We ran PBEsol on Mn3Pd5 intermetallic (Cmmm) and found that its λep (minority spin) is 0.20 and its minority-spin transport electron-phonon coupling constant is 0.21. We ran r2SCAN on Mn3Al2Si3 (manganese aluminum silicide) (P-1) and found that its one-dimensional rms displacement of Mn atoms at 298 K is 0.064 Å, its one-dimensional rms displacement of Al atoms at 298 K is 0.090 Å and its one-dimensional rms displacement of Si atoms at 298 K is 0.075 Å. We ran r2SCAN on Y2Bi2O7 (yttrium bismuth oxide) (Cm) and found that its ion-clamped dielectric constant is 5.08, its optical index n is 2.25, its birefringence Δn is 0.133, its optical reflectivity at photon energies below Eg is 0.149, its electronic polarizability is 21.9 Å³ per formula unit and its highest polar longitudinal optical phonon frequency is 645 cm^-1. When Sb4Te3 (R-3m) (at 300 K) is calculated with r2SCAN+rVV10 (remark: metallic, and in good metals electrons carry most of the heat; the lattice part leaves out scattering by electrons, so may be too high), the κph is 1.5 W m⁻¹ K⁻¹, the lattice thermal conductivity without isotope scattering is 1.5 W m⁻¹ K⁻¹, the lattice thermal conductivity κL for 100 nm grains is 1.3 W m⁻¹ K⁻¹, the lattice contribution to the thermal diffusivity is 1.2 mm²/s, the CV is 1.26 MJ/(m³ K) and the heat-capacity-weighted anharmonic linewidth-to-frequency ratio in percent is 2.5.